First-principles data

| Formula | System | Method | Remark | Result |
|---|---|---|---|---|
| bare NiAl(110) | surface Ni atom (bonded to 6 Al and 3 Ni, and to C of the adsorbate; level with the adsorbate-free surface's top heavy atom) beside intact adsorbed acetone, coverage 1.08 per nm² | r2SCAN ΔSCF on r2SCAN+rVV10 geometries | its lab check passed, but had no case like this | Ni 2p3/2 core-level binding energy relative to EF (calibrated against one experimental peak) 852.91 eV; XPS chemical shift of Ni 2p3/2 from the substrate component 0.04 eV; Ni 2p3/2 core-level shift excluding final-state screening, relative to the same line of the substrate 0.00 eV; relaxation contribution to the Ni 2p3/2 chemical shift with respect to the substrate peak 0.04 eV |
| clean NiSi(010) (Pnma setting, b the shortest axis) | surface Ni atom (bonded to 4 Si, and to Cl of the adsorbate; 0.1 Å above the adsorbate-free surface's top heavy atom) beside intact adsorbed BCl3, θ = 0.89 nm⁻² | r2SCAN ΔSCF on r2SCAN+rVV10 geometries | its lab check passed, but had no case like this; the thin slab distorts; the surface is metastable, as it has a lower form; its calibration, in a metal, may not carry over; at best metastable, as a reacted form is lower | Ni 2p3/2 core-level binding energy relative to EF (calibrated against one experimental peak) 852.91 eV |
| bare Ni(100) | surface Ni atom (bonded to 8 Ni; level with the surface's top heavy atom; one of 16 alike) | PBEsol ΔSCF on r2SCAN+rVV10 geometries | its calibration, in a metal, may not carry over; about the mean of a spin-split line | Ni 2p3/2 core-level binding energy relative to EF (calibrated against one experimental peak) 851.53 eV |